{"compound": "wolframite-type MgWO4", "space_group": "P2/c", "system": "neutral O vacancy, site 4g at 0.28 0.39 0.06, O-rich", "method": "DFT-r2SCAN", "formation energy [eV]": 5.6}